DFT results

[r2SCAN] rhombohedral Hf1 O6 Pb1 Ti2 in R32, No. 155 (remark: doubtful: it includes the strain energy of another functional's geometry): enthalpy of formation = -2.78 eV per atom
[PBE] trigonal S4 Sn1 V1 in P-3m1, No. 164 (remark: doubtful: it includes the strain energy of another functional's geometry): enthalpy of formation = -0.52 eV per atom
[PBE+U] GdMoO4F in P21/c: enthalpy of formation = -3.02 eV per atom
[PET-MAD-S 1.6 (machine-learned potential)] B5N2As3 in Imm2: enthalpy of formation = -0.04 eV per atom
[MACE-MPA-0 (machine-learned potential)] hexagonal Hf3 Pt1 in P63/mmc, No. 194: enthalpy of formation = -0.43 eV per atom
[AM05] orthorhombic Ge2 Nb1 Si2 Ti3 in Pmmm, No. 47 (remark: doubtful: it includes the strain energy of another functional's geometry): enthalpy of formation = -0.52 eV per atom
[PBE] Heusler CuRh2Sn in Fm-3m, No. 225: enthalpy of formation = -0.33 eV per atom
[r2SCAN] Be2Ir4GaAl in R-3m: enthalpy of formation = -0.70 eV per atom
[PBE] cubic Ba1 Fe4 Sb12 in Im-3, No. 204: enthalpy of formation = -0.19 eV per atom
[r²SCAN+SOC] cubic C4 Ta1 Ti3 in P-43m, No. 215: enthalpy of formation = -0.38 eV per atom
[SevenNet-0 (machine-learned potential)] MnZn3 in Pm-3m (remark: not the ground state): enthalpy of formation = 0.00 eV per atom
[RPBE] monoclinic Co1 Fe1 in P21/m, No. 11: enthalpy of formation = -0.05 eV per atom
[SevenNet-0 (machine-learned potential)] cubic Gd1 Sc1 in Pm-3m, No. 221 (remark: not the ground state): enthalpy of formation = 0.03 eV per atom
[r²SCAN+rVV10] trigonal Re2 Se1 Sn2 Te7 in P3m1, No. 156: enthalpy of formation = 0.13 eV per atom
[PBE] trigonal Cu1 Sc1 Te2 in P3m1, No. 156: enthalpy of formation = -0.76 eV per atom
[PBE+U] tetragonal Ba1 K2 O12 V4 in I-4, No. 82: enthalpy of formation = -2.54 eV per atom
[optB88-vdW] hexagonal Au2 In1 in P63/mmc, No. 194 (remark: doubtful: it includes the strain energy of another functional's geometry): enthalpy of formation = -0.07 eV per atom
[PW91] trigonal ordered CrS0.5Se0.5 in P3m1, No. 156: enthalpy of formation = -0.28 eV per atom
[PET-OMat-S (machine-learned potential)] tetragonal Bi1 Mo1 N3 in P4mm, No. 99: enthalpy of formation = 0.10 eV per atom
[LDA] tetragonal Ga1 Mn2 Rh1 in P4/mmm, No. 123 (remark: doubtful: it includes the strain energy of another functional's geometry): enthalpy of formation = 0.12 eV per atom
[PET-OMat-S (machine-learned potential)] tetragonal Al12 Mo1 Nb1 Ti2 in P4/mmm, No. 123: enthalpy of formation = -0.38 eV per atom
[PET-OMat-S (machine-learned potential)] trigonal Ge2 Sc2 Te5 in P3m1, No. 156 (remark: doubtful: it includes the strain energy of another functional's geometry): enthalpy of formation = -0.67 eV per atom
[AM05] monoclinic O8 Ti1 V3 in P2/m, No. 10 (remark: doubtful: it includes the strain energy of another functional's geometry): enthalpy of formation = -2.48 eV per atom
[PBEsol] AsSbSTe2 in Cm: enthalpy of formation = -0.08 eV per atom